crystal; case; method; remark; result
CH3C(CH)NH2* on Co(0001); -; r²SCAN+rVV10//rev-vdW-DF2; the same calculation in rev-vdW-DF2 missed its lab check; E_form (ref. CH4(g), NH3(g), H2(g)) 2.49 eV
Al(CH3)3F* on Mo(110); -; RPBE//rev-vdW-DF2; "the same calculation in rev-vdW-DF2 missed its lab check; some starts fell apart, so it may be short-lived"; formation energy ΔEf with respect to solid aluminum and gaseous CH4, HF and H2 0.58 eV
NH/Al3Ta(110) (Al-terminated); -; r²SCAN+rVV10//rev-vdW-DF2; the same calculation in rev-vdW-DF2 missed its lab check; formation energy referenced to gas-phase NH3 and H2 -0.91 eV
HCOO on the (111) surface of iridium precovered with 13.6 fluorine atoms per nm²; simulation cell of 1.03 nm² in the surface plane; rev-vdW-DF2; this method missed its lab check on clean surfaces; "E_form (ref. H2O(g), CH4(g), H2(g)) 0.44 eV; weakening of adsorption relative to the clean surface (positive if weaker) -0.67 eV"
CH3NC(CH3)(O)NCH3* on Ru(10-11); -; rev-vdW-DF2; this method missed its lab check; formation energy ΔEf with respect to gaseous CH4, NH3, H2O and H2 2.50 eV
an O vacancy in amorphous InGaZnO4 of low density (5.24 g/cm³); mean over 3 sites with 1 Ga + 2 Zn around the O site, Fermi level at the conduction band minimum, against ½O2; HSE06 hybrid DFT; "a learned potential made the glass; not checked against measurements"; defect formation energy E^f[X^q] for q = 0 3.64 eV
RuH2/RuAl(100) (Al-terminated); -; optB88-vdW//rev-vdW-DF2; the same calculation in rev-vdW-DF2 missed its lab check; formation energy with respect to solid Ru and gas-phase H2 -0.04 eV
Ta(CH3)2Cl/TaSi2(10-12) (Si-terminated); -; RPBE//rev-vdW-DF2; "the same calculation in rev-vdW-DF2 missed its lab check; the surface itself rearranges"; formation energy ΔEf with respect to solid tantalum and gaseous CH4, HCl and H2 0.50 eV
COOH* on Rh(111); -; rev-vdW-DF2; this method missed its lab check; E_form (ref. H2O(g), CH4(g), H2(g)) 1.16 eV
Cl-doped amorphous In-Ga-O (one Cl_O, In:Ga = 2:1); site: O, original coordination: 2 Ga (1.85, 1.87 Å) + 1 In (2.30 Å), Fermi level: CBM, reference states: ½Cl2 and ½O2; HSE06 (relaxed in HSE06); "a learned potential made the glass; not checked against measurements; one site in one model; may include the glass's own relaxation; the glass itself moved as HSE06 relaxed it"; defect formation energy E^f[X^q] for q = +1 1.54 eV
cyclo[CCHCH2CHCHCHCHCH] ring on Al-terminated CuAl2(001) (θ phase); -; optB88-vdW//rev-vdW-DF2; the same calculation in rev-vdW-DF2 missed its lab check; formation energy referenced to gas-phase CH4 and H2 8.34 eV
interstitial O2 in a-InGaZnO with In:Ga:Zn = 3:1:1; site adjoining a void, optimized at q = 0 to O2 of spin multiplicity 3, one O with no M–O bond, the other with a 2.61 Å bond to In, εF at the CBM, chemical potential set by O2 gas; DD-PBE0; "a learned potential made the glass; not checked against measurements, and a related check on crystals missed; without dispersion; one site in one model"; "defect formation energy E^f[X^q] for q = 0 1.25 eV; defect formation energy E^f[X^q] for q = -1 0.52 eV; defect formation energy E^f[X^q] for q = -2 0.32 eV"
substitutional nitrogen impurity (N_O) in amorphous Ga2O3; site average, EF at the conduction-band edge, referenced to ½N2 and ½O2; HSE06 (relaxed in HSE06); "a learned potential made the glass; not checked against measurements, and a related check on crystals missed"; "defect formation energy E^f[X^q] for q = +1 6.33 eV; defect formation energy E^f[X^q] for q = 0 4.71 eV; defect formation energy E^f[X^q] for q = -1 3.14 eV"
CHCCHC* on Cu(111); -; rev-vdW-DF2; this method missed its lab check; formation energy referenced to gas-phase CH4 and H2 7.48 eV
CH2NH2 adsorbed on Si-terminated Mo3Si(110); -; r²SCAN+rVV10//rev-vdW-DF2; the same calculation in rev-vdW-DF2 missed its lab check; E_form (ref. CH4(g), NH3(g), H2(g)) 0.32 eV
SiCl2OH on tetragonal MoSi2(112) with Si termination; -; r²SCAN+rVV10//rev-vdW-DF2; the same calculation in rev-vdW-DF2 missed its lab check; formation energy ΔEf with respect to gaseous H2O, SiH4, HCl and H2 -3.75 eV
CH3CH2CH2C adsorbed on the Al/Ni termination of NiAl(110); -; r²SCAN+rVV10//rev-vdW-DF2; the same calculation in rev-vdW-DF2 missed its lab check; formation energy referenced to gas-phase CH4 and H2 3.51 eV
CHNH2 adsorbed on the Al/Rh termination of RhAl(110); -; rev-vdW-DF2; this method missed its lab check; E_form (ref. CH4(g), NH3(g), H2(g)) 1.17 eV
amorphous gallium zinc oxide (Ga:Zn = 1:1 in atomic ratio) with interstitial fluorine; fluoride site in the -1 state, F bound to 3 Zn (1.95, 1.97, 2.43 Å), EF at the CB edge, vs. ½F2; HISS; "a learned potential made the glass; not checked against measurements; one site in one model"; defect formation energy E^f[X^q] for q = -1 -4.68 eV
interstitial H near the interface of Si3N4 on Si(001); 1.3 Å into the amorphous Si3N4 from interface 2, bonded to 1 N at charge +1, bonded to 1 Si at charge -1, Fermi level at the VBM of Si, against H2 molecules; r2SCAN meta-GGA; "one site in one model; not checked against measurements"; E^f (q = +1) -0.91 eV
F on O's site in amorphous Ga-Zn oxide (Ga:Zn = 5:1); at an O site originally bonded to Ga at 1.81 Å, Ga at 1.87 Å, Ga at 1.96 Å, Fermi level at the conduction band minimum, against ½F2 and ½O2; r2SCAN meta-GGA; "a learned potential made the glass; not checked against measurements; one site in one model; includes a lasting rearrangement of the glass"; defect formation energy E^f[X^q] for q = -1 0.19 eV
SiH2I adsorbed on Si-terminated PtSi(011) (axes b < a < c) precovered with 3.8 CH2CHCH2 per nm²; simulation cell of 1.58 nm² in the surface plane; optB88-vdW//rev-vdW-DF2; the same calculation in rev-vdW-DF2 missed its lab check on clean surfaces; "E_form (ref. SiH4(g), HI(g), H2(g)) -1.54 eV; weakening of adsorption relative to the clean surface (positive if weaker) 0.28 eV"
TiHCl adsorbed on the N/Ti termination of TiN(100); -; optB88-vdW//rev-vdW-DF2; the same calculation in rev-vdW-DF2 missed its lab check; formation energy with respect to solid Ti and gas-phase HCl -1.91 eV
amorphous indium zinc oxide (In:Zn = 2:1 in atomic ratio) with interstitial oxygen; at a site where it rests at charge 0 as a peroxide ion, with O bonded to In at 2.07 Å, In at 2.37 Å, and O bonded to Zn at 2.02 Å, In at 2.26 Å, In at 2.28 Å, Fermi level at the conduction band minimum, against ½O2; HSE06 hybrid DFT; "a learned potential made the glass; not checked against measurements, and a related check on crystals missed; one site in one model; includes a lasting rearrangement of the glass"; defect formation energy E^f[X^q] for q = -2 -0.57 eV